Simulation summary

Crystal	Symmetry	Case	Functional	Remark	Surface energy [J/m²]	measured
La3Ir (1 0 0) surface	Pnma, No. 62	d_slab = 11.0 Å	PBEsol	-	1.07	-
IrRh3	Pmmm	(110) surface, 10.9 Å film	r²SCAN+SOC	-	2.33	-
BeHgZn2S4 (11-20) surface	R3m, No. 160	d_slab = 3.8 Å	r²SCAN	-	0.27	-
Na3TaS4 (1 0 0) surface	I-42m, No. 121	d_slab = 15.4 Å	HSE06	-	0.37	-
La2Sb	P4/nmm	(101) surface, 8.2 Å film	rev-vdW-DF2	doubtful: it includes the strain energy of another functional's geometry	1.06	-
In5PAs4 (1 0 0) surface	I4/mmm, No. 139	d_slab = 7.9 Å	r²SCAN	-	0.56	-
SrMgAgZn (11-20) surface	R3m, No. 160	d_slab = 9.3 Å	PET-MAD-S 1.6 (machine-learned potential)	-	0.74	-
orthorhombic-I ZrO2 (0 1 0) surface	-	d_slab = 15.1 Å	rigid-ion Morse (force field)	-	2.87	ZrO2 (monoclinic, P21/c): mean surface energy 1.9 J/m² (surface enthalpy, derived from experimental data)
Sr4PbS5 (1 0 0) surface	I4/mmm, No. 139	d_slab = 6.3 Å	r²SCAN	-	0.94	-
ε1-Cu3Ge (0 0 1) surface	-	d_slab = 4.5 Å	PBEsol	-	1.08	-
La8AgGa2 (1 0 0) surface	C2/m, No. 12	d_slab = 18.1 Å	r²SCAN	-	0.90	-
Co3Ag (11-20) surface	P-6m2, No. 187	d_slab = 3.9 Å	HSE06	doubtful: it includes the strain energy of another functional's geometry	1.18	-
TiAu2Zn2	Cmcm	(001) surface, 8.6 Å film	HSE06	doubtful: it includes the strain energy of another functional's geometry	1.30	-
Au3InAl (1 0 0) surface	P21/m, No. 11	d_slab = 10.8 Å	r²SCAN	doubtful: the cells may differ in a second way, such as a distortion that only some of them made, so their differences needn't come from the stated change	0.63	-
Au4GaSnSb2 (1 0 0) surface	I4/mmm, No. 139	d_slab = 5.6 Å	r²SCAN	-	0.47	-
Rb2Ni3S4 (1 1 0) surface	Fmmm, No. 69	d_slab = 7.5 Å	HISS	doubtful: it includes the strain energy of another functional's geometry	0.87	-
Ni3AgAl4 (11-20) surface	R3m, No. 160	d_slab = 4.1 Å	EAM (force field)	doubtful: the cells may differ in a second way, such as a distortion that only some of them made, so their differences needn't come from the stated change	1.33	-
HfTi2Ge2 (1 0 0) surface	P4/mbm, No. 127	d_slab = 10.4 Å	optPBE-vdW	doubtful: it includes the strain energy of another functional's geometry	2.18	-
MgCdZnS3 (10-10) surface	P63mc, No. 186	d_slab = 3.4 Å	LDA	doubtful: it includes the strain energy of another functional's geometry	0.77	-
AgInSe2	Pna21	(010) surface, 12.8 Å film	MACE-MPA-0 (machine-learned potential)	-	0.26	-
Sr2CuGe2O7	P-421m	(100) surface, 12.4 Å film	PBEsol	-	0.89	-
Ti2Pd2In (1 0 0) surface	P4/mbm, No. 127	d_slab = 11.0 Å	r²SCAN+SOC	-	1.87	-
V5Co8	R-3m	(10-11) surface, 7.8 Å film	r²SCAN	doubtful	2.67	-
Pb3Sn2S4Se (1 0 0) surface	I4mm, No. 107	d_slab = 8.3 Å	HSE06	-	0.14	-
Ir2Rh (0 0 1) surface	I41/amd, No. 141	d_slab = 17.2 Å	r²SCAN	-	2.90	-
Ti5Ta (10-10) surface	P-62m, No. 189	d_slab = 17.4 Å	r²SCAN-L	doubtful: it includes the strain energy of another functional's geometry	1.89	-
L10 CoNi (1 1 0) surface	P4/mmm, No. 123	d_slab = 8.6 Å	MEAM (force field)	-	1.97	-
Mg2GeSiO6 (0 1 0) surface	P21/c, No. 14	d_slab = 7.6 Å	r²SCAN	-	1.58	-
BaNi3 (11-20) surface	R-3m, No. 166	d_slab = 4.1 Å	PBEsol	-	1.41	-
Li4SSe (1 0 1) surface	P4/mmm, No. 123	d_slab = 6.7 Å	PET-OMat-S+D3(BJ) (machine-learned potential)	-	0.58	-
Gd2Au2Sn (1 0 0) surface	P4/mbm, No. 127	d_slab = 3.9 Å	HSE03	doubtful: it includes the strain energy of another functional's geometry	1.06	-
CaAlF6 (0 0 1) surface	Fm-3m, No. 225	d_slab = 8.1 Å	r²SCAN-L	doubtful: it includes the strain energy of another functional's geometry	0.34	-